According to r²SCAN+D3(BJ), neutral antisite Te on the Sb sublattice (site 2 of 4) in Sb₆STe₈ (space group Cm) (30-atom cell) has an average outward displacement of the defect's nearest neighbors of 0.050 Å and a displacement d_max of the most displaced host atom of 0.289 Å.
According to LDA, a (100) slab of YRh₂Sn (space group I4/mmm) (4.5 Å film) has a DOS near EF (about ±0.2 eV) of 0.503 states/eV per atom.